{"formula": "reaction Rh(EtCp)(chd)* + O* → Rh(cyclo[CH2CHCHCHCHCH])(EtCp)* + OH* on Rh(211) precovered with 7.9 O per nm²", "case": "1.78 nm² cell, chd: 1,3-cyclohexadiene", "xc": "RPBE//rev-vdW-DF2", "remark": "the layer rearranges into a higher form than its reference, and a lower one may exist; an adsorbate's ring lies on the surface, and has nearly left its metal; the surface itself rearranges; the barrier may be too low, as DFT didn't follow the whole path", "activation barrier from the separately adsorbed reactants [eV]": 0.61}
{"formula": "reaction Ru(PhEt)(chd)* + O* → Ru(cyclo[CH2CHCHCHCHCH])(PhEt)* + OH* on Ru(10-15) precovered with 5.9 O per nm²", "case": "1.69 nm² cell, PhEt: ethylbenzene, chd: 1,3-cyclohexadiene", "xc": "r²SCAN+rVV10//rev-vdW-DF2", "remark": "the same calculation in rev-vdW-DF2 missed its lab check on clean surfaces' barriers; a bond is so stretched that an adsorbate may be little more than its pieces; the layer rearranges into a higher form than its reference, and a lower one may exist; the barrier may be far too high, as the path may not begin at the reactant's lowest pose; the search may have missed a lower arrangement of the layer; a lower path, on which other bonds change too, may exist; only an estimate, as no saddle converged", "activation barrier from the separately adsorbed reactants [eV]": 1.50}